First-principles data

ZrTa2C in Cmmm, (010) surface, ending in Ta over ZrC; r²SCAN; azimuthally averaged tensile surface stress: 1.7 N/m
Na4UO5 in I4/m, tetragonal, (100) face, terminated by Na over O and Na, from the bulk band edges; r²SCAN; ionisation energy: 4.41 eV
InMoO4 in P21/c, (001) surface, ending in O over O and Mo, from the bulk band edges; r2SCAN+U; E_vac − E_CBM: 5.12 eV
CaSc1.25V0.75O4 in P2_1/c, monoclinic, substitutionally disordered alloy; r2SCAN+U; ⟨dNN(V–O)⟩: 2.06 Å; ⟨dNN(Sc–O)⟩: 2.12 Å
CuGaTe1.792Se0.208 in I-42d, random alloy; HSE06; calculated electronic band gap: 1.31 eV
C8H4F3N in P2_1/c, monoclinic, N vacancy; r2SCAN+rVV10 with HSE06 band edges; number of unpaired spins in charge state +1: 0.00; number of unpaired spins in charge state 0: 1; number of unpaired spins in charge state -1: 0.00
MgRu2O8 in P1, triclinic, (112) face, terminated by a half-occupied layer of O over O, from the bulk band edges; r2SCAN+rVV10; E_vac − E_CBM: 6.35 eV
Nd3ReO7 in Cmcm, orthorhombic, (101) face, terminated by a half-occupied layer of O over O and O; r²SCAN; shift of the outer O atoms toward the vacuum, relative to the slab midplane: -0.26 Å
zinc-blende indium phosphide in F-43m, cubic, Se-on-P substitution; DD-RSH-CAM (remark: further charges may be stable); charge-state transition level (+1/0) under the CBM: 0.00 eV; vs lab value: InP (F-43m): defect level below the conduction band 7 meV (for Se, donor)
RbAgSe4 in P2_12_12_1, orthorhombic, Cl-on-Se substitution, site 4a at 0.19 0.86 0.1; r2SCAN+rVV10 with HSE06 band edges; charge-state transition level (+1/0) referenced to the VBM: 0.62 eV; charge-state transition level (+1/0) under the CBM: 1.33 eV; charge-state transition level (0/-1) referenced to the VBM: 0.94 eV; charge-state transition level (0/-1) under the CBM: 1.01 eV
wolframite-type gallium tantalate, (011) face, terminated by O over Ga; r²SCAN; azimuthally averaged tensile surface stress: 0.3 N/m
lanthanum copper oxyselenide in P4/nmm, tetragonal, neutral La vacancy, La-rich; r²SCAN; formation energy of the unrelaxed defect: 10.56 eV